DFT results

Crystal	System	Functional	Quadrupole coupling eQVzz/h of ²⁷Al [MHz]	Field-gradient asymmetry η	Net spin on the atom (in its Voronoi cell) [electrons]	Net s spin on the atom (in its PAW sphere) [electrons]	Net p spin on the atom (in its PAW sphere) [electrons]	Net d spin on the atom (in its PAW sphere) [electrons]
AlN	Ti atom occupying an Al lattice site paired with a Ga atom occupying an Al lattice site (Ti_Al–Ga_Al), charge 0, spin 1/2, about C1 symmetry, nucleus: Al with 4 N at 1.88 to 1.90 Å, 3.03 Å from the atom with the most spin	HSE06 hybrid DFT	-1.51	0.27	0.005	0.002	0.001	0.001